{"formula": "amorphous SiO2 with 4.1 OH groups per square nanometer", "case": "reaction O-H* + O-SiMe2Cl* → (O)2SiMe2* + HCl (later ligand exchange; following O-H* + SiMe2Cl2 → O-SiMe2Cl* + HCl; the grafted Si is bonded to one O of the surface), 1.45 nm² supercell", "xc": "r2SCAN+rVV10", "remark": "one patch of a glass that a learned potential made", "length of the new Si-O bond in the product [Å]": 1.68, "length of the new H-O bond in the product [Å]": 0.97}